Calculated properties

CdHgBe2S4 (cadmium mercury beryllium sulfide) (P3m1), uniaxial strain ε = -1.5% along [0001] by DFT (PBEsol) (remark: without LO-TO splitting) → top zone-centre optical mode 622 cm-1